{"formula": "[LaCl2(OH)(H2O)4] species in an aqueous medium", "case": "distorted pentagonal bipyramidal, singlet", "xc": "ωB97M-V/SMD//B3LYP-D4 with no outer waters", "Wiberg bond order from La to Cl": 0.50, "Wiberg bond order from La to hydroxide": 0.76, "lowest Wiberg bond order from La to water": 0.21, "highest Wiberg bond order from La to water": 0.25}